cubic Lu-Fe compound LuFe2 in Fd-3m
functional: SevenNet-0 (machine-learned potential)
atomic volume: 15.3 Å^3/atom